Computed values

appearance of Cl⁺ from gaseous MoHCl under electron impact (co-products: MoH + 2 e⁻)
functional: PBE0-D3(BJ)//ωB97X-D3(BJ)
remark: not checked against measurements
reaction threshold energy from thermochemistry at 0 K: 16.82 eV

I atom elimination from LaI3 upon gas-phase electron capture to leave the LaI2⁻ anion
functional: B2GP-PLYP-D3(BJ)//ωB97X-D3(BJ)
remark: not checked against measurements
reaction threshold energy from thermochemistry at 0 K: 2.36 eV

the gas-phase dissociative electron attachment e⁻ + FeCp(OH) → FeCp⁻ + OH
functional: B2GP-PLYP-D3(BJ)//ωB97X-D3(BJ)
remark: not checked against measurements
reaction threshold energy from thermochemistry at 0 K: 3.83 eV

gas-phase dissociative ionization e⁻ + InMe3(thf) → InMe2(thf)⁺ + CH3 + 2 e⁻, thf: tetrahydrofuran
functional: B2GP-PLYP-D3(BJ)//ωB97X-D3(BJ)
remark: not checked against measurements
reaction threshold energy from thermochemistry at 0 K: 7.54 eV

the gas-phase dissociative ionization e⁻ + Hf(NMe2)3(OEt) → Hf(NMe2)3⁺ + OEt + 2 e⁻
functional: PBE0-D3(BJ)//ωB97X-D3(BJ)
remark: not checked against measurements; a structure keeps a stray imaginary mode
reaction threshold energy from thermochemistry at 0 K: 10.28 eV

gas-phase dissociative electron attachment e⁻ + Zr(NMe2)4 → Zr(NMe2)3⁻ + NMe2
functional: B2GP-PLYP-D3(BJ)//ωB97X-D3(BJ)
remark: not checked against measurements
reaction threshold energy from thermochemistry at 0 K: 3.67 eV

gas-phase ion-pair dissociation e⁻ + SiCl3Br → SiCl3⁺ + Br⁻ + e⁻
functional: B2GP-PLYP-D3(BJ)//ωB97X-D3(BJ)
remark: not checked against measurements
reaction threshold energy from thermochemistry at 0 K: 8.46 eV

gas-phase dissociative electron attachment e⁻ + SnCl3(OiPr) → SnCl3 + OiPr⁻
functional: ωB97M-V//ωB97X-D3(BJ)
remark: not checked against measurements
reaction threshold energy from thermochemistry at 0 K: 1.42 eV